First-principles data

am-InGaZnO4, O atom (neighbours Ga at 2.05 Å (which has 6 O), In at 2.11 Å (6 O), In at 2.15 Å (3 O), In at 2.25 Å (5 O); 2.14 Å from the defect) at an O vacancy (charge 0; the missing O was bonded to 3 In and 1 Ga; nearest metals In at 1.7 Å, In at 2.2 Å, Ga at 2.2 Å, In at 2.3 Å and Ga at 3.5 Å), broadening = 1 eV, energy calibrated to expt. ZnO peak by r2SCAN with a full core hole (remark: such values missed their lab check; a learned potential made the glass; it may ionize in a larger cell) → O K-edge onset energy (σ = 0.25 Mb) 531.46 eV, O K-edge XAS intensity-weighted average energy (IWAE, 528–548 eV) 538.51 eV, energy of the 1st of 4 peaks in the oxygen K-edge X-ray absorption spectrum 534.9 eV, O K-edge XAS peak position (peak 2 of 4) 537.7 eV, O K-edge XANES peak position (peak 3 of 4) 539.6 eV, position of the 4th of 4 absorption peaks at the O K edge 541.4 eV